Calculated properties

| Crystal | Symmetry | Case | Functional | Remark | Result |
|---|---|---|---|---|---|
| Au3Sn2 | Fdd2 | - | PET-OMat-S (machine-learned potential) | - | minimum optical phonon frequency ω_min at the Γ point (imaginary modes negative) 26.39 1/cm |
| dimolybdenum carbide | No. 58 | neutral interstitial O atom (O_{i}), 24-atom supercell | DFT-HSE06 | doubtful: the average over energy may be far from the value at the Fermi level itself, and can even change the other way | density of states N(E) averaged over approximately EF ± 0.4 eV 0.422 states/eV per atom |
| Cd2HgS2Se | No. 119 | neutral Hg antisite on the Cd site (Hg_{Cd}), 30-atom simulation cell, with respect to the elemental phases | DFT-r2SCAN | - | formation enthalpy 1.13 eV |
| potassium hexafluoroarsenate(001) | No. 12 | 4.2-Å-thick slab | DFT-r2SCAN | - | CBM depth below vacuum 2.93 eV |
| In3Ga4P7 | R3m | Si substituting for P (site 4 of 7), 14.3% Si | DFT-r2SCAN | - | a 4.000 angstrom; c-axis lattice parameter 69.32 angstrom; mean dopant–neighbour distance over the 4 closest atoms 2.450 angstrom; per-atom volume change ΔV/V0 1.229 % |
| Zn5Se2Te3 | Imm2 | (100) surface, 4.2 Å film | DFT-PBEsol | - | CBM depth below vacuum 3.11 eV |
| Ge2SeTe | P21/m | sheet, 2 layers | rev-vdW-DF2 | - | average nearest-neighbor distance 2.685 angstrom; thickness d from the bottommost to the topmost atom 20.50 angstrom; mean layer spacing 11.77 angstrom |
| La3Ru2Sn7 | No. 10 | - | DFT-r2SCAN | - | density of states N(E) averaged over approximately EF ± 0.4 eV 0.575 states/eV per atom |
| CrTi3C2N2 | No. 99 | substitutional P on the C site (P_{C}) (next to 1 Cr and 5 Ti), 1 out of 8 | DFT-PBEsol | - | a 3.024 angstrom; c-axis lattice parameter 8.468 angstrom; mean dopant–neighbour distance over the 6 closest atoms 2.262 angstrom; per-atom volume change ΔV/V0 3.375 % |
| RbMg4Sb3 | No. 166 | neutral vacant Mg site (Va_{Mg}) (4-fold site), 32-atom simulation cell, with respect to the elemental phases | N12 | - | formation enthalpy 1.31 eV |
| Mg3Y3Pt2Cu | No. 157 | - | DFT-HSE06 | - | density of states N(E) averaged over approximately EF ± 0.4 eV 0.588 states/eV per atom |
| ordered Co3Al1.5Ga2.5 | No. 6 | - | r²SCAN+rVV10 | doubtful: it includes the strain energy of another functional's geometry | energy relative to the composition-weighted average of Co3Ga4 and Co3Al4 in their R-3m forms -8.351 meV per atom |